Computed values

At the anisotropic Eliashberg theory in r2SCAN level, Ti4GeN2 (Cmcm) shows an anisotropic Migdal–Eliashberg critical temperature Tc calculated with r²SCAN of 0.1 K.
According to anisotropic Eliashberg theory in r2SCAN, LiPd3In4 (Im-3m) has an anisotropic Migdal–Eliashberg critical temperature Tc calculated with r²SCAN of 0.8 K.